Calculated properties

Within r2SCAN+rVV10, a top Al atom (originally bonded to 5 F) carrying 2 N2H4 on α-AlF3(01-12) at its fivefold site (1.92 nm² cell) (remark: a state may be metastable) is found to have a Bader partial charge on the aluminum atom of 2.62 e, a net Bader charge of all ligands of 0.08 e, an outward displacement Δz of the aluminum atom of 0.25 Å, a shortest Al–surface bond length of 1.78 Å and a CN of Al to the surface (remaining bonds, excluding ligands) of 4.